Simulation summary

## LiMg2GeP3 (space group Cc), (010) surface plane
DFT-r2SCAN results
E_vac − E_VBM: 4.51 eV

## ZrSi2O6 (space group C2/c), (110) surface plane
DFT-r2SCAN results
E_vac − E_VBM: 7.16 eV

## GeSi3C4 (space group Pmc2_1), (010) surface plane
DFT-r2SCAN results
E_vac − E_VBM: 5.49 eV

## Rb2HgZn2GeTe6 (space group C2/c), (001) surface plane
r²SCAN+rVV10 results
E_vac − E_VBM: 4.11 eV